C at the Σ3 (112)[1-10] symmetric tilt grain boundary (coherent twin) in bcc Mo, 1.37 solute atoms per nm² by r²SCAN (remark: this method missed its lab check) → segregation energy at the most favorable segregation site, referenced to the lowest-energy bulk Mo site (negative means segregation is favorable) -1.34 eV